First-principles data

formula & system & method & remark & result \\
\hline
gaseous SiH(NMe2)3 & name: tris(dimethylamino)silane (3DMAS) & G0W0@ωB97X-D3(BJ)//ωB97X-D3(BJ) & not checked against measurements & IE of occupied level 14, numbered from the top with degenerate levels merged 20.1 eV; IE of occupied level 15, numbered from the top with degenerate levels merged 21.1 eV; IE of occupied level 16, numbered from the top with degenerate levels merged 22.8 eV; IE of occupied level 17, numbered from the top with degenerate levels merged 27.3 eV; IE of occupied level 18, numbered from the top with degenerate levels merged 27.9 eV \\
gaseous PH2(OSiMe3) & name: (trimethylsiloxy)phosphine & G0W0@ωB97X-D3(BJ)//ωB97X-D3(BJ) & not checked against measurements & IE of occupied level 14, numbered from the top with degenerate levels merged 20.4 eV; IE of occupied level 15, numbered from the top with degenerate levels merged 22.3 eV; IE of occupied level 16, numbered from the top with degenerate levels merged 23.2 eV; IE of occupied level 17, numbered from the top with degenerate levels merged 30.9 eV \\
gaseous Zn(iPr)2 & name: diisopropylzinc & G0W0@ωB97X-D3(BJ)//ωB97X-D3(BJ) & not checked against measurements & IE of occupied level 14, numbered from the top with degenerate levels merged 22.0 eV; IE of occupied level 15, numbered from the top with degenerate levels merged 24.3 eV \\
gaseous Te(CF3)2 & name: bis(trifluoromethyl)tellurium & G0W0@ωB97X-D3(BJ)//ωB97X-D3(BJ) & not checked against measurements & IE of occupied level 14, numbered from the top with degenerate levels merged 38.5 eV \\
gaseous Zn(NEtMe)2 & name: bis(ethylmethylamido)zinc & G0W0@ωB97X-D3(BJ)//ωB97X-D3(BJ) & not checked against measurements & IE of occupied level 14, numbered from the top with degenerate levels merged 16.6 eV; IE of occupied level 15, numbered from the top with degenerate levels merged 16.7 eV; IE of occupied level 16, numbered from the top with degenerate levels merged 19.2 eV; IE of occupied level 17, numbered from the top with degenerate levels merged 19.6 eV; IE of occupied level 18, numbered from the top with degenerate levels merged 21.2 eV; IE of occupied level 19, numbered from the top with degenerate levels merged 23.9 eV \\
gaseous GaF3(thf) & name: trifluoro(tetrahydrofuran)gallium & G0W0@ωB97X-D3(BJ)//ωB97X-D3(BJ) & not checked against measurements & IE of occupied level 14, numbered from the top with degenerate levels merged 21.1 eV; IE of occupied level 15, numbered from the top with degenerate levels merged 21.2 eV; IE of occupied level 16, numbered from the top with degenerate levels merged 25.3 eV; IE of occupied level 17, numbered from the top with degenerate levels merged 26.8 eV; IE of occupied level 18, numbered from the top with degenerate levels merged 26.8 eV; IE of occupied level 19, numbered from the top with degenerate levels merged 27.1 eV \\
gaseous Sb(vinyl)Cl2 & name: dichloro(vinyl)antimony & G0W0@ωB97X-D3(BJ)//ωB97X-D3(BJ) & not checked against measurements & IE of occupied level 14, numbered from the top with degenerate levels merged 25.4 eV \\